crystal; symmetry; case; theory; remark; result
Cu3Ag5; I4mm; (100) surface, 9.9 Å thick film; OFR2; doubtful: it includes the strain energy of another functional's geometry; γ_surf 1.19 J/m²
lithium zinc phosphate; I-4; (100) surface, 11.8 Å thick film; PBEsol; -; γ_surf 0.65 J/m²
Sc5ZrRh4; P4/mmm; -; PBEsol; -; enthalpy of formation -0.79 eV/atom
CuSr2; I4/mmm; -; PBEsol; -; Debye temperature derived from elastic moduli 181.7 K